{"compound": "Ti₅Mo₄Al", "space_group": "P4/mmm", "method": "r2SCAN+rVV10", "heat of formation [eV atom⁻¹]": -0.15}
{"compound": "W₅S₆", "space_group": "P3̄1c", "method": "GGA-PBEsol", "heat of formation [eV atom⁻¹]": -0.32}
{"compound": "Ga₄BAs₄Sb", "space_group": "R3m", "method": "GGA-PBEsol", "heat of formation [eV atom⁻¹]": -0.04}
{"compound": "Zn₂MoO₄", "space_group": "C2/c", "method": "r2SCAN meta-GGA", "heat of formation [eV atom⁻¹]": -1.68}
{"compound": "MgSc₂Fe", "space_group": "P4/mmm", "method": "MACE-MPA-0 (machine-learned potential)", "heat of formation [eV atom⁻¹]": -0.12}
{"compound": "VN4", "space_group": "P-1", "method": "PET-OMat-S (machine-learned potential)", "remark": "not the ground state", "heat of formation [eV atom⁻¹]": 0.21}
{"compound": "Sr₂Rh₂Pt", "space_group": "Immm", "method": "DFT-LDA", "remark": "doubtful: it includes the strain energy of another functional's geometry", "heat of formation [eV atom⁻¹]": -0.44}
{"compound": "CrMn2I6", "space_group": "C2/m", "method": "r2SCAN+rVV10", "heat of formation [eV atom⁻¹]": -1.00}